Crystal, Theory, d_min(Ir_ads-Ir_surf) [angstrom], Smallest bond length between C of the adsorbate and Ir of the surface [angstrom], Longest Ir–C bond in the adsorbed species [angstrom], Maximum C-C bond length within the adsorbate [angstrom]
Ir(CH2CHCH2)2(CH2CCH2) on Ir(211), rev-vdW-DF2, 2.65, 2.09, 2.22, 1.49